First-principles data

[ωB97X-D3(BJ)] protonolysis reaction ScBr3(g) + CH3OH(g) → Sc(CH3O)Br2(g) + HBr(g): length of the reacting Sc–Br bond in the first reactant = 2.41 Å, Mayer bond order (MBO) of the reactive Sc–Br bond in the first reactant = 1.12, Sc partial charge in the first reactant (Hirshfeld scheme) = 0.59 e, reacting H-O bond distance in reactant 2 = 0.96 Å, Mayer bond order of the reacting H-O bond in the second reactant = 0.98
[ωB97X-D3(BJ)] vapor-phase SiH2 insertion into a bond of ScBr3 producing Sc(SiH2Br)Br2 (remark: the bond is only partly broken in the product): Sc···Br separation in the product after cleavage of this bond = 2.60 Å, MBO(Sc···Br) for the cleaved bond in the product = 0.58, newly formed Sc–Si bond distance in the product = 2.62 Å, product Mayer bond order for the newly created Sc–Si bond = 0.74, newly formed Si–Br bond distance in the product = 2.41 Å, product Mayer bond order for the newly created Si–Br bond = 0.73
[ωB97X-D3(BJ)] saddle point for the gas-phase ScBr3 + HCOOH → Sc(HCOO)Br2 + HBr protonolysis reaction, singlet pathway: bond-breaking Sc···Br distance = 2.70 Å, Mayer bond order of the scissile scandium–bromine bond = 0.50, bond-breaking H···O distance = 1.56 Å, Mayer bond order of the scissile hydrogen–oxygen bond = 0.11, forming Sc–O bond length = 2.06 Å, Sc–O Mayer bond order (forming bond) = 0.84
[ωB97X-D3(BJ)] gas-phase abstraction from ScBr3 by atomic hydrogen to form ScBr2 and HBr: length of the reacting Sc–Br bond in the first reactant = 2.41 Å, Mayer bond order (MBO) of the reactive Sc–Br bond in the first reactant = 1.12, Sc partial charge in the first reactant (Hirshfeld scheme) = 0.59 e